Computed values

formula; space group; system; functional; mean outward displacement of first-shell atoms from the defect site [angstrom]; maximum host-atom displacement [angstrom]
MnCoNi6; P4/mmm; neutral Mn vacancy, 32-atom cell; DFT (PBE); -0.036; 0.054
Mg₃Zn₂O₅; I4/mmm; neutral Zn on the Mg site (site 2 of 2), 50-atom host supercell; DFT (r2SCAN); 0.025; 0.025
Co3PdSi4; R3; neutral Si vacancy (next to 6 Co, 1 Pd and 6 Si), 32-atom cell; DFT (PBEsol); -0.010; 0.166
BiSb₅Te₉; P1; neutral Sb on the Te site (site 9 of 9), 30-atom host supercell; r2SCAN+D3(BJ); -0.080; 0.134